At the rev-vdW-DF2 level, LaThRu₆B₄ in No. 191 (remark: doubtful: it includes the strain energy of another functional's geometry) shows an E_form of -0.5 eV atom⁻¹. According to PET-OMat-S (machine-learned potential), Ge₂SSe in No. 11 (remark: doubtful: it includes the strain energy of another functional's geometry) has an E_form of -0.2 eV atom⁻¹. At the DFT-PBEsol level, Na₆ZnSe₃S in No. 186 shows an E_form of -1.0 eV atom⁻¹. According to SevenNet-0 (machine-learned potential), CdZnNF in No. 156 has an E_form of -0.6 eV atom⁻¹. According to DFT-PBEsol, Hf₂TiZr₃N₄ in No. 8 has an E_form of -1.5 eV atom⁻¹. According to PET-MAD-S 1.6 (machine-learned potential), AlIn₂Ga₃P₆ in No. 8 has an E_form of -0.5 eV atom⁻¹. At the SevenNet-l3i5 (machine-learned potential) level, a freestanding sheet of α-SnO (1L nanosheet) (remark: doubtful: it includes the strain energy of another functional's geometry) shows an E_form of -1.3 eV atom⁻¹. At the DFT (LDA) level, Hf₂Zr₄CN₅ in No. 12 (remark: doubtful: it includes the strain energy of another functional's geometry) shows an E_form of -2.0 eV atom⁻¹.